Computed values

compound; symmetry; case; functional; energy in BEEF-vdW above the mixture of its competing phases [meV per atom]
Ti2NiB3; Pmmm, #47; compare: mixture; BEEF-vdW against the same mixture relaxed again; 17
ZnBeSe2; I-42d, #122; compare: mixture; BEEF-vdW against the same mixture relaxed again; 14